Calculated properties

crystal	space group	case	theory	net spin moment of the cell [μB]	largest spin moment on one atom [μB]
F6 Ga1 Rb3	P-1, triclinic	Co_Ga defect, 1 in 4	r2SCAN+rVV10	4	3.205